compound, space group, method, result
V2Pt3Zn, P4/mmm, GGA-PBEsol, in-plane ρ0 × λ (⊥ c) 8.784 10⁻¹⁶ Ω m²; product of resistivity and electron mean free path along the c direction 12.54 10⁻¹⁶ Ω m²; ν_VRH 0.284; longitudinal sound velocity vl (polycrystalline) 5.162 km s⁻¹; aggregate shear-wave velocity VS 2.833 km s⁻¹; elastic Debye temperature θD 391.4 K
W2Si, P-3m1, GGA-PBEsol, in-plane ρ0 × λ (⊥ c) 7.050 10⁻¹⁶ Ω m²; product of resistivity and electron mean free path along the c direction 5.370 10⁻¹⁶ Ω m²